DFT results

transition-state theory on rev-vdW-DF2//r2SCAN+rVV10 (no better than guessing on published processes) predicts that the initial uptake of tetrakis(tert-butoxo)hafnium after the inhibitor acetic acid (100 Pa; a layer with a one-molecule gap in each cell wherever it stays) on bare W(110) vs. amorphous Si3N4 (4.3 nm⁻² NH2, 4.3 nm⁻² NH) (gas-phase precursor at a pressure of 10 Pa) (remark: this method missed its lab check on sticking probabilities; first steps on ideal surfaces, not a film's selectivity; one patch of a glass that a learned potential made; the slab has a lower form; this approach missed its lab check on selectivity; uptake on W(110) is rough) has a lg of the substrate-to-substrate uptake rate ratio, W(110) divided by Si3N4, T = 150 °C of -16.5, a lg of the substrate-to-substrate uptake rate ratio, W(110) divided by Si3N4, T = 250 °C of -13.1 and a lg of the substrate-to-substrate uptake rate ratio, W(110) divided by Si3N4, T = 350 °C of -11.1.

r2SCAN+rVV10 predicts that the ligand transfer F* + SiCl4 → Cl* + SiFCl3, which hands Cl to the added Al atom (originally bonded to 5 F; already with 1 Cl in place of as many F) on α-AlF3(01-12) with a single AlF3 ad-unit (simulation cell with a 1.92 nm² cross-section parallel to the surface) (remark: not checked against measurements) has an initial-state adsorption energy E_ads (negative values indicate binding) of -0.63 eV, a reaction energy ΔE = E(separated products) − E(separated reactants) of 0.02 eV, an energy change from the separated reactants to the products as adsorbed, desorption not included of -1.02 eV and an E_des of the gaseous product of 1.04 eV.